Calculations on non-polar orthorhombic (Pbcn) HfO2 with Y on 3.12% of the cation sites and P on 3.12% of the cation sites (stress-free, one quasi-random Hf30YPO64 cell) with r2SCAN+rVV10 yield an average Bader charge per Y atom of 2.26 e, an average Bader charge per Hf atom of 2.73 e, an average Bader charge per P atom of 3.83 e and an average Bader charge per O atom of -1.38 e.
Calculations on tetragonal (P42/nmc) ZrO2 co-doped with 6.25 at.% Y and 3.12 at.% W (cation basis) (stress-free, one quasi-random Zr29Y2WO64 cell) with r2SCAN+rVV10 yield an average Bader charge per Y atom of 2.26 e, an average Bader charge per Zr atom of 2.70 e, an average Bader charge per W atom of 3.08 e and an average Bader charge per O atom of -1.34 e.